Simulation summary

HSE06+D3(BJ) predicts that TaSn₂Pt₂Se₁₀ in P3̄m1, No. 164 (+0.8% uniaxial strain parallel to [11̄00]) has a density of states within about 0.4 eV of the Fermi level of 0.154 states/eV per atom, an energy relative to the unstrained cell of 0.525 meV/atom and a uniaxial stress, positive in tension of 0.965 GPa.
HSE predicts that Ir2CoPdSi2 in P3m1 has a density of states within about 0.4 eV of the Fermi level of 0.297 states/eV per atom, a spin polarisation near the Fermi level of -9.49 % and a largest spin moment on one atom of 2.177 μB.
GGA-PBEsol gives NbWAl₆ in Cmmm, No. 65 a density of states within about 0.4 eV of the Fermi level of 0.356 states/eV per atom.
vdW-DF gives pyrochlore Lu₂V₂O₇ (non-spin-polarized) a density of states within about 0.4 eV of the Fermi level of 0.881 states/eV per atom.
WC predicts that Pd8Sn3 in C2/m (remark: doubtful: the average over energy may be far from the value at the Fermi level itself, and can even change the other way) has a density of states within about 0.4 eV of the Fermi level of 0.432 states/eV per atom.
GGA-PBEsol gives FeRhPd₂ in P4/mmm, No. 123 (all spins aligned parallel) a density of states within about 0.4 eV of the Fermi level of 1.042 states/eV per atom, a spin polarisation near the Fermi level of -15.42 % and a largest spin moment on one atom of 3.149 μB.
rev-vdW-DF2 gives Pt₂S₂SeTe in P1, No. 1 (Cm ordering, 46% unlike pairs) a density of states within about 0.4 eV of the Fermi level of 0.290 states/eV per atom.
r²SCAN predicts that La₆GeTe₃S₂ in C2/m, No. 12 has a density of states within about 0.4 eV of the Fermi level of 0.460 states/eV per atom.
HSE predicts that Ta₂Pt₂GeSi in Pmc2₁, No. 26 (in the unit cell of Ta₂Ni₂GeSi) has a density of states within about 0.4 eV of the Fermi level of 0.345 states/eV per atom.
r2SCAN+SOC gives In₂Ge₃S₃Te₃ in R3m, No. 160 a density of states within about 0.4 eV of the Fermi level of 0.206 states/eV per atom.
GGA-PBEsol gives Fe2PdPtTe8 in C2/m (-1% biaxial strain in the (001) plane) a density of states within about 0.4 eV of the Fermi level of 0.715 states/eV per atom, a spin polarisation near the Fermi level of -38.39 %, a largest spin moment on one atom of 0.962 μB, an energy relative to the unstrained cell of 1.591 meV/atom and a mean in-plane stress, positive in tension of -0.951 GPa.
GGA-PBEsol gives V₁₁Co in Immm, No. 71 (-2.4% uniaxial strain parallel to [001]) a density of states within about 0.4 eV of the Fermi level of 1.233 states/eV per atom, an energy relative to the unstrained cell of 2.173 meV/atom and a uniaxial stress, positive in tension of -2.917 GPa.